PdNiF6 (R-3), +2.25% shear strain between [0001] and [11-20] | DFT-r2SCAN | wavenumber of the lowest-lying optical phonon at the Brillouin zone centre (negative if imaginary): 161.1 cm^-1
In6AsP2Sb3 (No. 12) | DFT-r2SCAN | wavenumber of the lowest-lying optical phonon at the Brillouin zone centre (negative if imaginary): 50.45 cm^-1
Ga2Sc2La (No. 139) | SG4 | wavenumber of the lowest-lying optical phonon at the Brillouin zone centre (negative if imaginary): 108.5 cm^-1
RhNiF6 (No. 148), -1.2% equibiaxial strain in (0001) | DFT-r2SCAN | wavenumber of the lowest-lying optical phonon at the Brillouin zone centre (negative if imaginary): 151.9 cm^-1